Calculated properties

PBE run on AgGaOS (P3m1), at 7.5 GPa finished: DOS within ~0.2 eV of EF = 0.331 states/eV per atom